Simulation summary

tetragonal Ba3Mg4La(110) slab [P4/mmm], 11.7-Å-thick slab; DFT-r2SCAN; average nearest-neighbour interatomic distance 3.498 Å; extent of the slab's atomic coordinates along the surface normal 9.818 Å; min. internuclear distance 3.255 Å
CuGaGe [F-43m], (110) surface, 8.2 Å film; DFT-r2SCAN; average nearest-neighbour interatomic distance 2.486 Å; extent of the slab's atomic coordinates along the surface normal 6.273 Å; min. internuclear distance 2.430 Å
La5CS4, (110) film, slab thickness ca. 13 Å, Miller indices {210} in the underlying cubic lattice, Y substitution at the outermost La positions; DFT-PBEsol; average nearest-neighbour interatomic distance 2.690 Å; thickness between the outermost atoms 11.45 Å; distance from a substituent to the closest unsubstituted atom of the slab 2.275 Å
cubic NiAlGe(110) slab [F-43m], 5.9-Å-thick slab; DFT-r2SCAN; average nearest-neighbour interatomic distance 2.391 Å; extent of the slab's atomic coordinates along the surface normal 3.954 Å; min. internuclear distance 2.375 Å